DFT results

Within rev-vdW-DF2, the reaction B2* → 2 B* on Al-terminated θ-CuAl2(001) (remark: this method missed its lab check; the saddle has no imaginary mode on a rigid slab; the surface itself rearranges; the barrier may be too low, as DFT didn't follow the whole path) is found to have an activation barrier from the adsorbed reactant of 0.94 eV. Within rev-vdW-DF2, CHCO* → CH* + CO* on Mo(321) (remark: this method missed its lab check; the saddle has no imaginary mode on a rigid slab) is found to have an activation barrier from the adsorbed reactant of 0.85 eV. the O-transfer step from adsorbed CF₂O to the Rh(111) surface, CF₂O* → CF₂* + O* was studied in rev-vdW-DF2 (remark: this method missed its lab check), where its activation barrier from the adsorbed reactant equals 0.96 eV and its energy of the transition state relative to the gas-phase reactant equals 0.38 eV. cyclo[C(CH₂CH₃)(O)CHCHCHCH]_ads → cyclo[C(CH₂CH₃)(O)CCHCHCH]_ads + H_ads at the ruthenium (10-15) surface was studied in RPBE//rev-vdW-DF2, where its activation barrier from the adsorbed reactant equals 0.90 eV.